DFT results

According to PBEsol+U, the (001) surface of Na2TiO3 (C2/c) (5.0 Å film) (remark: doubtful: it includes the strain energy of another functional's geometry) has a surface energy of 0.90 J/m². According to HSE, the Cd₄NaAs₃ (112̄0) surface (R3̄m) (film 4.4 angstroms in thickness) (remark: doubtful: it includes the strain energy of another functional's geometry) has a surface energy of 0.45 J/m². According to HSE, the CuWTa₂ (110) surface (P4/mmm) (film 9.2 angstroms in thickness) (remark: doubtful: it includes the strain energy of another functional's geometry) has a surface energy of 2.66 J/m². At the HSE level, the Bi₃AgO₄Br₂ (110) surface (Amm2) (film 5.9 angstroms in thickness) (remark: doubtful: it includes the strain energy of another functional's geometry) shows a surface energy of 0.48 J/m². According to r²SCAN+D3(BJ)-ATM, the ordered Sr₀.₅Ca₁.₅Ge (110) surface (Pmc2₁) (film 8.5 angstroms in thickness) has a surface energy of 0.89 J/m². At the PET-OMat-S (machine-learned potential) level, the Mo₃Ti₂ (112̄0) surface (R3̄m) (film 8.8 angstroms in thickness) shows a surface energy of 2.23 J/m². According to HSE, the CoIr₈ (100) surface (I4/mmm) (film 12.1 angstroms in thickness) (remark: doubtful: it includes the strain energy of another functional's geometry) has a surface energy of 2.42 J/m². At the DFT-LDA level, the Ag₂Au₆Mn (001) surface (C2/m) (film 16.4 angstroms in thickness) (remark: doubtful: it includes the strain energy of another functional's geometry) shows a surface energy of 1.68 J/m². According to HSE, the V₂AlTiC₄ (010) surface (C2/m) (film 5.9 angstroms in thickness) (remark: doubtful: it includes the strain energy of another functional's geometry) has a surface energy of 3.07 J/m². According to HSE, the IrLiRb₂H₆ (112̄0) surface (P3̄m1) (film 11.8 angstroms in thickness) has a surface energy of 0.32 J/m². At the vdW-DF3-opt2 level, the (100) surface of AgCuSb (P4/nmm) (12.5 Å film) shows a surface energy of 0.83 J/m². At the PET-OMat-S (machine-learned potential) level, the Co₄WTi₅ (101) surface (P4/mmm) (film 11.8 angstroms in thickness) shows a surface energy of 2.44 J/m².